Within PBEsol on HSE06 geometries, an Ir_Si center in β-Si₃N₄ [P6₃/m, no. 176] (charge -1, spin 1, about Cs symmetry, nucleus: Si with 4 N at 1.67 to 1.79 Å, 2.8 Å from the atom with the most spin) (remark: the ground state is unsure) is found to have a site spin magnetisation (Voronoi-cell integration) of 0.007 electrons. Within r2SCAN on HSE06 geometries, a Pd_C center in C [Fd-3m, no. 227] (charge +1, spin 1/2, about C3v symmetry, nucleus: C with 4 C at 1.54 to 1.57 Å, 2.55 Å from the atom with the most spin, mean of 6 alike) is found to have a site spin magnetisation (Voronoi-cell integration) of 0.010 electrons. The (Mg_Zr–Y_Zr) defect complex in m-ZrO₂ (charge 0, spin 1/2, about C1 symmetry, nucleus: Y with 7 O at 2.17 to 2.40 Å, part of the defect, 3.23 Å from the atom with the most spin) was studied in r2SCAN on HSE06 geometries, where its site spin magnetisation (Voronoi-cell integration) equals 0.003 electrons. Within DD-PBE0 on HSE06 geometries, the (B_Ge–Fᵢ) defect complex in zinc-blende SiGe (an ordered alloy, charge -1, spin 1/2, about Cs symmetry, nucleus: Ge with 4 Si at 2.40 to 2.41 Å, 3.25 Å from the atom with the most spin) (remark: this charge is never the stable one; probably depends on the cell's size) is found to have a site spin magnetisation (Voronoi-cell integration) of 0.021 electrons.